| Crystal | Space group | Functional | Cell volume per atom [Å³/atom] |
|---|---|---|---|
| Rb2 Rh2 Se6 U1 | C2/m | r2SCAN+rVV10 | 27 |
| LaAmS3 | Pnma | r²SCAN | 24 |
| Al3 Cu1 Ge2 Zr3 | P-62m | r²SCAN | 17 |
| Ag3 Bi4 S8 | C2/m | r²SCAN | 23 |
| Mn2 Na2 O6 Pd1 | C2/m | r2SCAN+U | 12 |
| Fe1 Mo1 Rh6 | P4/mmm | r²SCAN | 14 |
| ordered BaRhGe₀.₅Si₀.₅ | P4mm | r2SCAN+rVV10 | 28 |
| Mn1 Y1 Zn11 | C2/m | r²SCAN | 15 |
| Ac1 K3 O6 Tl2 | C2/m | r²SCAN | 17 |
| Ag2 Cl8 Cr1 Rb1 | P-1 | r2SCAN+U+rVV10 | 26 |
| FeCo3Pt4 | Pmma | r²SCAN | 14 |
| Cu1 Er3 S7 Sn1 | P6₃ | r²SCAN | 21 |
| FrAgTl | P21/m | r²SCAN | 40 |
| B2 In1 La2 Rh5 | P4/mbm | r²SCAN | 16 |
| Hf1 Pd2 Sr1 | P4/mmm | r²SCAN | 22 |
| La2RhAuZn | P21/m | r²SCAN | 24 |